DFT results

r2SCAN+rVV10 gives Si$_{0.87}$Al$_{0.13}$O$_{0.175}$N$_{1.173}$ glass (remark: a learned potential made the glass) a mean Born effective charge of aluminum of 2.79 e, a mean Born effective charge of nitrogen of -2.42 e, a mean Born effective charge of oxygen of -2.07 e and a mean Born effective charge of silicon of 3.27 e.
r2SCAN+rVV10 gives 92SiO$_2$-8MgO glass (mol%) (remark: a learned potential made the glass; the cells have voids) a mean Born effective charge of magnesium of 1.95 e, a mean Born effective charge of oxygen of -1.62 e and a mean Born effective charge of silicon of 3.22 e.
r2SCAN+rVV10 gives Al$_{0.54}$Hf$_{0.46}$O$_{1.034}$N$_{0.464}$ glass (remark: a learned potential made the glass) a mean Born effective charge of aluminum of 2.86 e, a mean Born effective charge of hafnium of 4.62 e, a mean Born effective charge of nitrogen of -2.77 e and a mean Born effective charge of oxygen of -2.30 e.
r2SCAN+rVV10 predicts that amorphous Zn80Ga20 oxide (remark: a learned potential made the glass) has a mean Born effective charge of gallium of 2.81 e, a mean Born effective charge of oxygen of -2.01 e and a mean Born effective charge of zinc of 2.08 e.
r2SCAN+rVV10 gives amorphous Si oxynitride with 85% N (remark: a learned potential made the glass) a mean Born effective charge of nitrogen of -2.40 e, a mean Born effective charge of oxygen of -2.01 e and a mean Born effective charge of silicon of 3.29 e.
r2SCAN+rVV10 gives amorphous La88Si12 oxide (remark: a learned potential made the glass) a mean Born effective charge of lanthanum of 4.04 e, a mean Born effective charge of oxygen of -2.51 e and a mean Born effective charge of silicon of 3.06 e.
r2SCAN+rVV10 predicts that Si$_{18}$Ge$_{13}$Se$_{47}$Te$_{22}$ glass (remark: a learned potential made the glass) has a mean Born effective charge of germanium of 2.12 e, a mean Born effective charge of selenium of -1.33 e, a mean Born effective charge of silicon of 2.35 e and a mean Born effective charge of tellurium of -0.36 e.
r2SCAN+rVV10 predicts that Ge$_{23}$In$_{12}$Se$_{65}$ glass (remark: a learned potential made the glass) has a mean Born effective charge of germanium of 2.44 e, a mean Born effective charge of indium of 2.78 e and a mean Born effective charge of selenium of -1.38 e.
r2SCAN+rVV10 predicts that amorphous Hf72Sr28 oxynitride with 18% N (remark: a learned potential made the glass) has a mean Born effective charge of hafnium of 4.57 e, a mean Born effective charge of nitrogen of -2.98 e, a mean Born effective charge of oxygen of -2.46 e and a mean Born effective charge of strontium of 2.62 e.
r2SCAN+rVV10 predicts that As$_{45}$Se$_{38}$S$_{17}$ glass (remark: a learned potential made the glass) has a mean Born effective charge of arsenic of 1.54 e, a mean Born effective charge of sulfur of -1.42 e and a mean Born effective charge of selenium of -1.17 e.
r2SCAN+rVV10 predicts that As$_{30}$Sb$_{15}$Ga$_5$Se$_{50}$ glass (remark: a learned potential made the glass) has a mean Born effective charge of arsenic of 0.96 e, a mean Born effective charge of gallium of 2.55 e, a mean Born effective charge of antimony of 2.79 e and a mean Born effective charge of selenium of -1.64 e.
r2SCAN+rVV10 gives SiO$_{1.063}$N$_{0.624}$ glass (remark: a learned potential made the glass) a mean Born effective charge of nitrogen of -2.11 e, a mean Born effective charge of oxygen of -1.77 e and a mean Born effective charge of silicon of 3.20 e.
r2SCAN+rVV10 gives amorphous As26Se41Te33 (remark: a learned potential made the glass) a mean Born effective charge of arsenic of 1.71 e, a mean Born effective charge of selenium of -1.34 e and a mean Born effective charge of tellurium of 0.32 e.
r2SCAN+rVV10 gives 60La$_2$O$_3$-40Ta$_2$O$_5$ glass (mol%) (remark: a learned potential made the glass) a mean Born effective charge of lanthanum of 4.25 e, a mean Born effective charge of oxygen of -2.46 e and a mean Born effective charge of tantalum of 5.39 e.
r2SCAN+rVV10 predicts that In$_5$Se$_{95}$ glass (remark: a learned potential made the glass) has a mean Born effective charge of indium of 2.69 e and a mean Born effective charge of selenium of -0.12 e.
r2SCAN+rVV10 predicts that 47.1In$_2$O$_3$-52.9ZnO glass (mol%) (remark: a learned potential made the glass) has a mean Born effective charge of indium of 3.22 e, a mean Born effective charge of oxygen of -2.15 e and a mean Born effective charge of zinc of 2.14 e.
r2SCAN+rVV10 predicts that 30.5Al$_2$O$_3$-47.3HfO$_2$-22.1Nb$_2$O$_5$ glass (mol%) (remark: a learned potential made the glass) has a mean Born effective charge of aluminum of 3.13 e, a mean Born effective charge of hafnium of 4.91 e, a mean Born effective charge of niobium of 5.37 e and a mean Born effective charge of oxygen of -2.23 e.
r2SCAN+rVV10 gives 50.4B$_2$O$_3$-49.6CaO glass (mol%) (remark: a learned potential made the glass) a mean Born effective charge of boron of 2.20 e, a mean Born effective charge of calcium of 2.39 e and a mean Born effective charge of oxygen of -1.69 e.
r2SCAN+rVV10 gives 93ZrO$_2$-7Y$_2$O$_3$ glass (mol%) (remark: a learned potential made the glass) a mean Born effective charge of oxygen of -2.58 e, a mean Born effective charge of yttrium of 3.99 e and a mean Born effective charge of zirconium of 5.16 e.
r2SCAN+rVV10 predicts that amorphous Ge47Se28Te25 (remark: a learned potential made the glass) has a mean Born effective charge of germanium of 2.19 e, a mean Born effective charge of selenium of -2.11 e and a mean Born effective charge of tellurium of -1.76 e.
r2SCAN+rVV10 gives As$_{23}$Ge$_5$Se$_{72}$ glass (remark: a learned potential made the glass) a mean Born effective charge of arsenic of 1.70 e, a mean Born effective charge of germanium of 2.45 e and a mean Born effective charge of selenium of -0.71 e.
r2SCAN+rVV10 gives Sb$_{49}$Te$_{32}$S$_{19}$ glass (remark: a learned potential made the glass) a mean Born effective charge of sulfur of -2.79 e, a mean Born effective charge of antimony of 2.73 e and a mean Born effective charge of tellurium of -2.51 e.
r2SCAN+rVV10 gives amorphous In76Ga18Zn6 oxide (remark: a learned potential made the glass) a mean Born effective charge of gallium of 2.92 e, a mean Born effective charge of indium of 3.24 e, a mean Born effective charge of oxygen of -2.13 e and a mean Born effective charge of zinc of 2.18 e.
r2SCAN+rVV10 gives Ge$_{29}$Sb$_{20}$Se$_{51}$ glass (remark: a learned potential made the glass) a mean Born effective charge of germanium of 2.08 e, a mean Born effective charge of antimony of 1.92 e and a mean Born effective charge of selenium of -1.82 e.
r2SCAN+rVV10 predicts that 56ZrO$_2$-44BaO glass (mol%) (remark: a learned potential made the glass) has a mean Born effective charge of barium of 2.75 e, a mean Born effective charge of oxygen of -2.44 e and a mean Born effective charge of zirconium of 4.62 e.
r2SCAN+rVV10 gives 51HfO$_2$-39TiO$_2$-10ZrO$_2$ glass (mol%) (remark: a learned potential made the glass) a mean Born effective charge of hafnium of 5.18 e, a mean Born effective charge of oxygen of -2.54 e, a mean Born effective charge of titanium of 4.86 e and a mean Born effective charge of zirconium of 5.44 e.
r2SCAN+rVV10 gives Si$_{0.57}$Al$_{0.23}$B$_{0.12}$Ba$_{0.08}$O$_{0.732}$N$_{0.675}$ glass (remark: a learned potential made the glass) a mean Born effective charge of aluminum of 2.71 e, a mean Born effective charge of boron of 1.89 e, a mean Born effective charge of barium of 2.70 e, a mean Born effective charge of nitrogen of -2.19 e, a mean Born effective charge of oxygen of -1.87 e and a mean Born effective charge of silicon of 3.14 e.
r2SCAN+rVV10 gives Si$_{0.94}$Sr$_{0.06}$O$_{0.48}$N$_{0.974}$ glass (remark: a learned potential made the glass) a mean Born effective charge of nitrogen of -2.29 e, a mean Born effective charge of oxygen of -1.92 e, a mean Born effective charge of silicon of 3.20 e and a mean Born effective charge of strontium of 2.53 e.
r2SCAN+rVV10 gives amorphous Si54Ca35La11 oxide (remark: a learned potential made the glass) a mean Born effective charge of calcium of 2.39 e, a mean Born effective charge of lanthanum of 3.84 e, a mean Born effective charge of oxygen of -1.84 e and a mean Born effective charge of silicon of 3.11 e.
r2SCAN+rVV10 gives Ge$_{28}$Sb$_{14}$Te$_{34}$Se$_{24}$ glass (remark: a learned potential made the glass) a mean Born effective charge of germanium of 2.29 e, a mean Born effective charge of antimony of 3.24 e, a mean Born effective charge of selenium of -2.19 e and a mean Born effective charge of tellurium of -1.71 e.
r2SCAN+rVV10 predicts that Ge$_{30}$Te$_{40}$Se$_{30}$ glass (remark: a learned potential made the glass) has a mean Born effective charge of germanium of 2.31 e, a mean Born effective charge of selenium of -1.59 e and a mean Born effective charge of tellurium of -0.53 e.
r2SCAN+rVV10 gives 77.3SiO$_2$-22.7Y$_2$O$_3$ glass (mol%) (remark: a learned potential made the glass) a mean Born effective charge of oxygen of -1.87 e, a mean Born effective charge of silicon of 3.25 e and a mean Born effective charge of yttrium of 3.62 e.